Computed values

Formula; Space group; Theory; Result
Zr3NbC4; R-3m; PBEsol; volume 12.2 Å³/atom
LuTa3O9; P2_1/m; HSE06; calculated least direct gap 5.11 eV
LiGa3As2Se2; P-4m2; r2SCAN+rVV10; "density 4.79 g/cm³; energy above competing phases 13 meV/atom; cohesive energy 3.51 eV/atom"
(001)-oriented SnO surface; Cmce; band alignment (HSE06, as a correction to r2SCAN+rVV10); "margin for making hydrogen at pH 7 by HSE06 0.66 eV; margin for making oxygen at pH 7 by HSE06 -0.02 eV; limiting margin for splitting neutral water by HSE06 at the most stable face -0.02 eV"
V6MnGe; Pm-3; r2SCAN; "shear modulus 102 GPa; Young's modulus 254 GPa"
(100)-oriented CuTiF6 surface; P-1; r2SCAN+U+rVV10; surface energy 0.50 J/m2
ZnInAsTe; R3m; the study of doping limits (r2SCAN, against HSE06's band edges); n-type doping limit below the conduction-band bottom -0.271 eV
Ti(CO3)2; P2_1/c; r2SCAN+rVV10; "depth of the self-trapped hole's level 1.92 eV; hole self-trapping energy 0.72 eV"